Computed values

Calculations on the reaction Mo(N(CH3)2)* → Mo* + N(CH3)2* on Mo(321) with rev-vdW-DF2 yield a r(Mo···N) of the scissile bond in the transition structure of 2.53 Å, a magnitude of the imaginary vibrational wavenumber at the saddle point, slab kept rigid of 134 cm⁻¹, a net QTAIM charge on the adsorbate in the transition state of -0.47 e and a zero-point vibrational energy correction to the forward reaction barrier of -0.02 eV.
Calculations on a free-standing HfO<sub>2</sub> slab (parent phase: monoclinic P21/c, orientation: (-111), cation layers: 5) (surface oxygen replaced by fluorine (2 F per O), 1 O exchanged per side per 44 Å²) with r2SCAN+rVV10 (remark: not checked against measurements) yield an ECN of cation layer 1 from each surface, averaged over the two sides of 6.3, an ECN of cation layer 2 from each surface, averaged over the two sides of 6.8 and an ECN of cation layer 3 from each surface, averaged over the two sides of 6.7.
With ωB97X-D3(BJ), we obtain for the gas-phase insertion Ta(CH3)3Cl2 + SiH2 → Ta(SiH2CH3)(CH3)2Cl2 a Hirshfeld charge on Ta in the product of 0.57 e and a Hirshfeld charge on Si in the product of 0.15 e.
With DD-RSH-CAM, we obtain for N<sub>i</sub> in rutile (TiO<sub>2</sub>) (remark: a lower state may be missing; this method missed its lab check) a charge-state transition level (3+/1-) referenced to the VBM of 2.56 eV, a charge-state transition level (3+/1-) under the CBM of 1.51 eV, a charge-state transition level (1-/3-) referenced to the VBM of 3.31 eV and a charge-state transition level (1-/3-) under the CBM of 0.77 eV.
Calculations on a free-standing 1.87 nm thick (111) film of CoAl (Pm-3m) (23 atomic layers, both faces Al-terminated, 300 K, current along [10-1]) with r2SCAN on rescaled PBEsol geometries (remark: not checked against measurements) yield a width-normalized ballistic conductance at ΔE<sub>F</sub> = -0.2 eV of 12.0 G₀/nm, a width-normalized ballistic conductance at ΔE<sub>F</sub> = -0.1 eV of 12.4 G₀/nm, a width-normalized ballistic conductance at ΔE<sub>F</sub> = +0.1 eV of 10.2 G₀/nm and a width-normalized ballistic conductance at ΔE<sub>F</sub> = +0.2 eV of 9.70 G₀/nm.
With HSE06 ΔSCF on r2SCAN+rVV10 geometries, we obtain for an O atom (in C2H5O3Zn; bonded to H and O; accepting an H bond from O, donating an H bond to O) of the adsorbed product of the step O-ZnEt* + O3 → O-Zn(CH2CH2-OOOH)* (earlier: ZnEt2 binds at O-H and loses Et as C2H6) on hydroxylated wurtzite ZnO(0001), with 5.6 bridging OH per nm² (coverage 0.92 per nm²) (remark: not checked against measurements; the slab has an unscreened polarization field; the product may have lower forms; less sure, as electrons probably drifted into a level that the hole pulls down) an O 1s XPS chemical shift referenced to the O-bonded O atom of gas-phase O<sub>3</sub> of -5.64 eV.
With HSE06, we obtain for N on O's site in cubic Sc2O3 (Ia-3) (in its lowest form at each charge) (remark: not checked against measurements) a V<sub>rel</sub> (q = 0) of 2.4 Å3.
With r2SCAN, we obtain for In<sub>i</sub> in InGaZnO<sub>4</sub> (P2/m) (ordered cation arrangement, most stable geometry at each charge q) (remark: not checked against measurements) a lowest principal value of the defect elastic dipole, q = +3, Fermi energy at the valence-band maximum (expansion positive) of 16.7 eV, an elastic dipole tensor, middle principal component, q = +3, E<sub>F</sub> at VBM, positive if the defect expands the lattice of 25.9 eV and a maximum principal elastic dipole, charge +3, E<sub>F</sub> − E<sub>VBM</sub> = 0 (positive for expansion) of 50.2 eV.
Calculations on Fe<sub>Si</sub> in α-quartz SiO<sub>2</sub> (most stable configuration of each charge state) with r2SCAN (remark: the supercell may bias an open shell's anisotropy; not checked against measurements) yield a minimum principal component of the elastic dipole tensor for q = 0 (positive = expansive) of -0.1 eV, an intermediate eigenvalue of the elastic dipole tensor in charge state 0 (positive for lattice expansion) of 1.7 eV and a maximum eigenvalue of the elastic dipole tensor P<sub>ij</sub> for q = 0 (positive = expansive) of 4.0 eV.
Calculations on Ba<sub>2</sub>Cu<sub>3</sub>P<sub>4</sub> (Ibam) (r²SCAN geometry, c < a < b setting) with r2SCAN + Boltzmann transport with a constant mean free path (remark: not checked against measurements) yield an orbital MR (B ⊥ I, Bλ = 100 T nm, three-axis average) of 1.1 %, an orbital MR (B ⊥ I, Bλ = 1000 T nm, three-axis average) of 26 %, a longitudinal Lorentz-force magnetoresistance Δρ/ρ<sub>0</sub> (three-axis mean, B × mean free path = 100 T nm) of 0.29 % and a longitudinal Lorentz-force magnetoresistance Δρ/ρ<sub>0</sub> (three-axis mean, B × mean free path = 1000 T nm) of 8.2 %.
Calculations on the Σ57 (227)[1-10] symmetric tilt grain boundary in bcc W with r2SCAN + Landauer transport (remark: this method missed its lab check; may not be converged) yield an AR of 1.46 fΩ m², a mean reflection coefficient for electrons of 55.9 % and an area-normalized Landauer conductance of 0.3814 ×10¹⁵ S/m².
Calculations on gaseous NiBr(NH2) (name: amidobromonickel) with PBE0-D3(BJ)//ωB97X-D3(BJ) (remark: not checked against measurements; lacks the spin-orbit correction) yield a vertical ionization energy of 9.48 eV.
With r2SCAN-D4//ωB97X-D3(BJ), we obtain for the gas-phase dissociative electron attachment e⁻ + InEtCl2 → InEtCl + Cl⁻ (remark: not checked against measurements) an E<sub>th</sub> (thermochemical, 0 K) of 0.25 eV.
Calculations on Y<sub>Ge</sub> in diamond-cubic Ge (Fd-3m) (most stable configuration of each charge state) with r2SCAN (remark: one charge would lose its carrier to a band) yield a charge-state transition level (1+/1-) referenced to the VBM of -0.03 eV, a shift per unit pressure of the (+1/-1) defect level measured from the valence band edge, E<sub>T</sub> − E<sub>V</sub> of -10 meV/GPa and a d[E<sub>C</sub> − ε(+1/-1)]/dP of 57 meV/GPa.
With ωB97M-V//ωB97X-D3(BJ), we obtain for the gas-phase dissociation NEt2⁺ (rearranged) → CH3CHNCH2CH3⁺ + H (parent molecule: diethylaminyl radical) (remark: not checked against measurements) a ΔE of dissociation at 0 K of 4.72 eV.
Calculations on a C atom (in C2H5Zn; bonded to 3 H and C) of the adsorbed product of the step ZnEt2 → ZnEt* + Et* on Ru(0001), with a quarter layer of O in hcp hollows (2×2) (coverage 0.99 per nm²) with r2SCAN ΔSCF on r2SCAN+rVV10 geometries (remark: its lab check passed, but had no case like this; the product may have lower forms; the hole is probably overscreened in this small cell) yield a C 1s core-level binding energy relative to E<sub>F</sub> (calibrated against one experimental peak) of 284.26 eV.
Calculations on B-steps, running along a close-packed direction with triangular microfacets, on the (111) surface of CoSi<sub>2</sub> (fluorite structure, unreconstructed, terrace ending in a whole Si-Co-Si layer, one layer high, from the vicinal (553) surface with terraces 14.1 Å wide, lowest-energy edge termination in PBEsol at midway chemical potentials, whose least coordinated atom is Co with 6 neighbours, stoichiometric, mean over the Si atoms with 7 neighbours within 2.76 Å) with PBEsol yield an outward relaxation perpendicular to the vicinal surface relative to the bulk-terminated position of -0.04 Å and an average bond length change relative to bulk of -0.7 %.
Calculations on a H<sub>i</sub>-Mg<sub>Si</sub> pair in 4H-SiC (4H polytype, charge 0, spin 1/2, on the quasi-cubic site of Si, about C1 symmetry, nucleus: Si with 4 C at 1.86 to 1.91 Å, 1.87 Å from the atom with the most spin) with HSE06 (remark: the isotropic part lacks core polarization) yield a ²⁹Si principal hyperfine coupling constant (smallest in magnitude) of 24.9 MHz, an intermediate-magnitude principal value of the ²⁹Si hyperfine tensor of 25.4 MHz and a ²⁹Si HF tensor principal value A<sub>ii</sub> (largest in magnitude) of 26.2 MHz.
Calculations on CsCl-type TiRe (single-crystalline, (001) top surface, in-plane current with I ⟂ [100], specularity parameter p = 0 at all surfaces) with r2SCAN + a Boltzmann size-effect model (remark: not checked against measurements; its bulk resistivity comes from a calculation that missed its lab check) yield a 295 K resistivity of a square nanowire, 5 nm × 5 nm cross-section of 19.3 uOhm cm, a 295 K resistivity of a square nanowire, 10 nm × 10 nm cross-section of 12.8 uOhm cm and a 295 K resistivity of a square nanowire, 20 nm × 20 nm cross-section of 9.53 uOhm cm.
Calculations on Si on Al's site next to interstitial H in α-Al2O3 (R-3c) (charge 0, C1 symmetry, local vibrational mode: the 3rd highest of 3, a bend or wag of H across its bond to Si) with r2SCAN (remark: the structure may be metastable in r2SCAN) yield a change in harmonic wavenumber upon deuteration at the defect's H site of -269.2 cm⁻¹, a ν(H)/ν(D) (harmonic, H → D at the defect) of 1.297 and an isotopic shift Δν in the harmonic approximation (³⁰Si relative to ²⁸Si at the Si atom of the defect) of -0.9 cm⁻¹.
Calculations on polar orthorhombic Hf<sub>0.5</sub>Zr<sub>0.5</sub>O<sub>2</sub> with Ti substituting for 12.5% of the cations ((111)-oriented film at 0% biaxial strain, single Hf<sub>14</sub>Zr<sub>14</sub>Ti<sub>4</sub>O<sub>64</sub> special quasirandom structure) with r2SCAN+rVV10 (remark: not checked against measurements) yield a theoretical band-gap energy (counting any defect levels) of 3.3 eV.
With rev-vdW-DF2, we obtain for the reaction Hf(NH2)* → Hf* + NH2* on Hf/N-terminated HfN(100) (remark: this method puts whole depositions too far uphill; the program warned about an electronic state) an energy change of the surface reaction, each species adsorbed on its own of 1.02 eV.
With HSE06 on r2SCAN geometries, we obtain for an O atom (bonded to 2 In, 1 Ga and 1 Zn; 3.37 Å from the defect) at interstitial H (charge +1; as a hydroxyl; nearest metals In at 2.3 Å, In at 2.5 Å, In at 2.6 Å, Ga at 2.6 Å and In at 3.2 Å) in amorphous 5:1:3 indium-gallium-zinc oxide (remark: such values missed their lab check; a learned potential made the glass) a ¹⁷O quadrupole coupling constant (C_Q) of 4.27 MHz.
With r2SCAN on r2SCAN+rVV10 geometries, we obtain for a surface N atom (bonded to 3 Al, and to Al of the adsorbate; 1.7 Å below the adsorbate-free surface's top heavy atom) beside the adsorbed product of the step N-H* + AlMe2(OiPr) → N-AlMe(OiPr)* + CH4 on AlN(10-10) fully covered with Al-NH<sub>2</sub> and N-H groups (one NH<sub>2</sub> per top Al, one H per top N) (coverage = 1.08/nm2) (remark: the product may have lower forms) a net Bader charge of the nitrogen atom in the ground state of -2.40 e and a net Bader charge of the core-ionized nitrogen atom, core-hole charge included of -1.77 e.